La2AgAuSn4 (Amm2) was studied in LDA, where its mean density of states in a window of roughly ±0.2 eV centred on EF equals 0.437 states/eV per atom.

Sn4AgPd3Ca2 (#115) was studied in LAK (remark: doubtful: the k-mesh, or the interpolation on it, may be too coarse), where its mean density of states in a window of roughly ±0.2 eV centred on EF equals 0.406 states/eV per atom.

Within LDA, zinc-blende FeN is found to have a mean density of states in a window of roughly ±0.2 eV centred on EF of 0.707 states/eV per atom and a mean Fermi speed of 3.503 10⁵ m/s.

Mg2HfPb (P4/mmm) (+4.5% shear strain between [100] and [001]) was studied in r2SCAN, where its mean density of states in a window of roughly ±0.2 eV centred on EF equals 0.413 states/eV per atom, its mean Fermi speed equals 6.328 10⁵ m/s, its ΔE vs. the undeformed cell equals 6.829 meV per atom and its σ_shear equals 2.224 GPa.